First-principles data

We ran DD-PBE0 on HSE06 geometries on the divacancy (V_Si–V_Si) in c-Si (charge +1, spin 1/2, about C2h symmetry, nucleus: Si with 4 Si at 2.35 to 2.38 Å, 3.81 Å from the atom with the most spin, mean of 4 alike) (remark: the ground state is unsure; not the lowest state that a search found; the isotropic part lacks core polarization) and found that its isotropic hyperfine constant a(²⁹Si) is -13.6 MHz and its anisotropic ²⁹Si hyperfine constant b (A∥ = a + 2b) is -1.65 MHz.